- SrSb2 in P21/m, no. 11: HISS V/N 32.4 Å³/atom